With r2SCAN+rVV10, we obtain for an I atom (bonded to Hf of the surface; accepting an H bond from O) of reacted HfI4 (split into HfI3 (on Hf and O) and I (on Hf)) on OH-terminated m-HfO₂(-111) (terminal OH: 2.3 nm⁻², bridging OH: 2.3 nm⁻²) (coverage 0.76 per nm²) (remark: other products may be lower) an I–Hf(surf) bond length of 2.95 Å, a d(H···A) of the H-bond accepted from O of 2.29 Å and a height along the surface normal, measured from the adsorbate-free slab's topmost heavy atom of 1.4 Å.

With r2SCAN+rVV10, we obtain for an I atom (in HfI3; bonded to Hf, and to Al of the surface; one of 3 alike) of reacted HfI4 (split into HfI3 (on Al and O) and I (on Al)) on bare α-Al₂O₃ (0001) substrate (coverage 0.73 per nm²) (remark: other products may be lower) a bonded I–Hf distance of 2.90 Å, an I–Al(surf) bond length of 2.65 Å and a height along the surface normal, measured from the adsorbate-free slab's topmost heavy atom of 3.0 Å.

Calculations on an I atom (bonded to Hf; one of 4 alike) of intact adsorbed HfI4 on dried amorphous SiO2, with strained, exposed Si and 1.4 free OH per nm² (coverage 0.69 per nm²) with r2SCAN+rVV10 (remark: one small patch, and a learned potential made the glass; the surface is metastable, as it has a lower form; at best metastable, as a reacted form is lower) yield a bonded I–Hf distance of 2.71 Å and a height along the surface normal, measured from the adsorbate-free slab's topmost heavy atom of -1.3 Å.